| compound | symmetry | system | method | remark | result |
|---|---|---|---|---|---|
| ordered Ga₀.₇₅Al₀.₂₅N | P3m1 | C on the N site (C(N)) (site 3 of 4), 1/16 substitution | DFT (PBE) | - | lattice parameter a 3.202 Å; lattice parameter c 10.45 Å; average nearest-neighbor distance at the 4-coordinate dopant site 1.976 Å; change in average atomic volume 0.911 % |
| SnZn₂GeO₆ | R3 | neutral Sn vacancy defect (v(Sn)), 40-atom supercell, referenced to the pure elements | WC | doubtful: it includes the strain energy of another functional's geometry | formation enthalpy 9.2 eV |